Formula & Symmetry & Case & Theory & Remark & Result \\
\hline
Zr₃In & No. 194 & substitutional Cd on the In site (site 2 of 2), 1/8 substitution & r2SCAN & - & substitution energy E_sub 0.84 eV \\
Hf₂Ta₂Se₂Te₅S & No. 8 & - & HSE06 & doubtful: it includes the strain energy of another functional's geometry & formation energy referenced to the Pm phases of HfTaSeTe₃ and HfTaSeS₃ -16.76 meV/atom \\
HfCr₆P₄ & No. 187 & - & PBEsol+DMFT & - & largest screened d-shell local moment in the paramagnetic phase 0.749 μB; largest instantaneous d-shell moment m_inst 2.091 μB \\
BaPdAgZn & R3m & - & LDA & - & N(E) within ~0.4 eV of EF 0.409 states/eV per atom \\